Crystal; measured; Method; Remark; Result
CaMg2N2(10-11) [P-3m1] with a CaO(100) [Fm-3m] overlayer; -; r²SCAN+rVV10 with HSE06 band edges; -; "valence band lineup (CaO measured from CaMg2N2) -1.91 eV; conduction band lineup (CaO measured from CaMg2N2) 0.0935 eV"
GdTaO4(11-1) [P2/c] with a ZnWO4(111) [P2/c] overlayer; -; r²SCAN+rVV10 with HSE06 band edges; 4f levels left out; "valence band lineup (ZnWO4 measured from GdTaO4) -0.292 eV; conduction band lineup (ZnWO4 measured from GdTaO4) -1.55 eV"
R-3m NaInSe2(01-12) on R3m InSe(0001); -; r²SCAN+rVV10 with HSE06 band edges; -; "valence band lineup (NaInSe2 measured from InSe) -0.771 eV; conduction band lineup (NaInSe2 measured from InSe) -0.113 eV"
F-43m ZnSe(110) on Fm-3m LiBr(110), fit 3; -; r²SCAN+rVV10 with HSE06 band edges; -; "valence band lineup (ZnSe measured from LiBr) 1.76 eV; conduction band lineup (ZnSe measured from LiBr) -2.03 eV"
Si(111) [Fd-3m] with a GaN(100) [F-43m] overlayer, fit 4; the interface of GaN with Si: valence band offset 1.8 eV (in size), conduction band offset 0.5 eV (in size); r²SCAN+rVV10 with HSE06 band edges; -; "valence band lineup (GaN measured from Si) -1.47 eV; conduction band lineup (GaN measured from Si) 0.413 eV"
Cu2HgSiTe4(103) [I-42m] with a Rb2PtS2(011) [Immm] overlayer; -; r²SCAN+rVV10 with HSE06 band edges; -; "valence band lineup (Rb2PtS2 measured from Cu2HgSiTe4) 0.0480 eV; conduction band lineup (Rb2PtS2 measured from Cu2HgSiTe4) 1.76 eV"
Si(100) [Fd-3m] with a Sr2NI(10-11) [R-3m] overlayer, fit 2; -; r²SCAN+rVV10 with HSE06 band edges; -; "valence band lineup (Sr2NI measured from Si) -0.207 eV; conduction band lineup (Sr2NI measured from Si) 1.48 eV"
Cu2O(111) [Pn-3m] with a Xe(100) [Fm-3m] overlayer, fit 3; -; r²SCAN+rVV10 with HSE06 band edges; -; "valence band lineup (Xe measured from Cu2O) -3.20 eV; conduction band lineup (Xe measured from Cu2O) 1.82 eV"
C2/m Al2O3(100) on P63/mmc CuScO2(11-20); -; r²SCAN+rVV10 with HSE06 band edges; -; "valence band lineup (Al2O3 measured from CuScO2) -2.23 eV; conduction band lineup (Al2O3 measured from CuScO2) 0.753 eV"
RbPrSe2(0001) [R-3m] with a CaPtO3(010) [Cmcm] overlayer; -; r²SCAN+rVV10 with HSE06 band edges; 4f levels left out; "valence band lineup (CaPtO3 measured from RbPrSe2) 0.282 eV; conduction band lineup (CaPtO3 measured from RbPrSe2) 0.876 eV"
BeAl2O4(100) [Pnma] with a MoS2(0001) [P63/mmc] overlayer; -; r²SCAN+rVV10 with HSE06 band edges; -; "valence band lineup (MoS2 measured from BeAl2O4) 0.772 eV; conduction band lineup (MoS2 measured from BeAl2O4) -6.19 eV"
Ge(100) [Fd-3m] with a ZrCl2(0001) [R3m] overlayer, fit 2; -; r²SCAN+rVV10 with HSE06 band edges; -; "valence band lineup (ZrCl2 measured from Ge) -0.222 eV; conduction band lineup (ZrCl2 measured from Ge) 0.475 eV"
MgGeN2(120) [Pna21] with a Ca2Sn(101) [Pnma] overlayer; -; r²SCAN+rVV10 with HSE06 band edges; -; "valence band lineup (Ca2Sn measured from MgGeN2) 2.24 eV; conduction band lineup (Ca2Sn measured from MgGeN2) -1.55 eV"
Cu2SiSe3(010) [Cc] with a MgAs4(100) [P41212] overlayer; -; r²SCAN+rVV10 with HSE06 band edges; -; "valence band lineup (MgAs4 measured from Cu2SiSe3) 0.372 eV; conduction band lineup (MgAs4 measured from Cu2SiSe3) 0.361 eV"
NdScO3(100) [Pnma] with a LaCrO3(100) [Pnma] overlayer; -; r²SCAN+rVV10 with HSE06 band edges; 4f levels left out; "valence band lineup (LaCrO3 measured from NdScO3) 1.03 eV; conduction band lineup (LaCrO3 measured from NdScO3) -0.681 eV"
CaHBr(001) [P4/nmm] with a SrNb2O6(010) [P21/c] overlayer; -; r²SCAN+rVV10 with HSE06 band edges; -; "valence band lineup (SrNb2O6 measured from CaHBr) -0.521 eV; conduction band lineup (SrNb2O6 measured from CaHBr) -1.17 eV"
Cm ScAl3N4(010) [wurtzite (11-20)] on I-42m NiSi3P4(101); -; r²SCAN+rVV10 with HSE06 band edges; -; "valence band lineup (ScAl3N4 measured from NiSi3P4) -2.46 eV; conduction band lineup (ScAl3N4 measured from NiSi3P4) 1.66 eV"
Ga2O3(100) [C2/m] with a ScF3(110) [Pm-3m] overlayer; -; r²SCAN+rVV10 with HSE06 band edges; -; "valence band lineup (ScF3 measured from Ga2O3) -2.45 eV; conduction band lineup (ScF3 measured from Ga2O3) 2.18 eV"
Ca2Si(001) [Pnma] with a CuNbO3(021) [C2/m] overlayer; -; r²SCAN+rVV10 with HSE06 band edges; -; "valence band lineup (CuNbO3 measured from Ca2Si) -1.64 eV; conduction band lineup (CuNbO3 measured from Ca2Si) -0.0801 eV"
OsAl2(101) [I4/mmm] with a ZrS3(001) [P21/m] overlayer; -; r²SCAN+rVV10 with HSE06 band edges; -; "valence band lineup (ZrS3 measured from OsAl2) -1.71 eV; conduction band lineup (ZrS3 measured from OsAl2) -0.779 eV"
SrSnO3(101) [Pnma] with a LiCl(100) [Fm-3m] overlayer, fit 2; -; r²SCAN+rVV10 with HSE06 band edges; -; "valence band lineup (LiCl measured from SrSnO3) -0.902 eV; conduction band lineup (LiCl measured from SrSnO3) 3.42 eV"
WSe2(0001) [P63/mmc] with a Ge2ON2(110) [Cmc21] overlayer; -; r²SCAN+rVV10 with HSE06 band edges; -; "valence band lineup (Ge2ON2 measured from WSe2) -2.05 eV; conduction band lineup (Ge2ON2 measured from WSe2) 0.998 eV"
CaCl2(100) [Pnnm] with an AlInP2(100) [P-4m2] [zincblende (110)] overlayer; -; r²SCAN+rVV10 with HSE06 band edges; -; "valence band lineup (AlInP2 measured from CaCl2) 3.38 eV; conduction band lineup (AlInP2 measured from CaCl2) -1.48 eV"
MgO(100) [Fm-3m] with a HgCdTe2(001) [P-4m2] [zincblende (100)] overlayer; -; r²SCAN+rVV10 with HSE06 band edges; -; "valence band lineup (HgCdTe2 measured from MgO) 1.45 eV; conduction band lineup (HgCdTe2 measured from MgO) -4.81 eV"
CdZnTe2(112) [P-4m2] [zincblende (110)] with a SiC(110) [F-43m] overlayer; -; r²SCAN+rVV10 with HSE06 band edges; -; "valence band lineup (SiC measured from CdZnTe2) -1.10 eV; conduction band lineup (SiC measured from CdZnTe2) -0.408 eV"
K2Pt(111) [Fm-3m] with a CaHBr(001) [P4/nmm] overlayer; -; r²SCAN+rVV10 with HSE06 band edges; -; "valence band lineup (CaHBr measured from K2Pt) -4.11 eV; conduction band lineup (CaHBr measured from K2Pt) -0.785 eV"
BaTiO3(11-20) [R3m] with a PbTe(110) [Fm-3m] overlayer; -; r²SCAN+rVV10 with HSE06 band edges; -; "valence band lineup (PbTe measured from BaTiO3) 2.75 eV; conduction band lineup (PbTe measured from BaTiO3) -0.529 eV"
AlAs(110) [F-43m] with a SrN2O6(110) [Pa-3] overlayer, fit 2; -; r²SCAN+rVV10 with HSE06 band edges; -; "valence band lineup (SrN2O6 measured from AlAs) -4.67 eV; conduction band lineup (SrN2O6 measured from AlAs) -0.869 eV"
GaAs(110) [F-43m] with a XeF4(10-2) [P21/c] overlayer; -; r²SCAN+rVV10 with HSE06 band edges; -; "valence band lineup (XeF4 measured from GaAs) -3.03 eV; conduction band lineup (XeF4 measured from GaAs) 0.312 eV"
F-43m BeTe(111)B on P21/m PbTi3O7(001); -; r²SCAN+rVV10 with HSE06 band edges; -; "valence band lineup (BeTe measured from PbTi3O7) 2.50 eV; conduction band lineup (BeTe measured from PbTi3O7) 1.60 eV"
Cmcm SnSe(010) on R-3m Bi2Te2S(0001); -; r²SCAN+rVV10 with HSE06 band edges; -; "valence band lineup (SnSe measured from Bi2Te2S) 0.808 eV; conduction band lineup (SnSe measured from Bi2Te2S) 1.06 eV"
SnO2(100) [P42/mnm] with a Ga3PO7(11-20) [R3m] overlayer; -; r²SCAN+rVV10 with HSE06 band edges; -; "valence band lineup (Ga3PO7 measured from SnO2) 0.371 eV; conduction band lineup (Ga3PO7 measured from SnO2) 2.99 eV"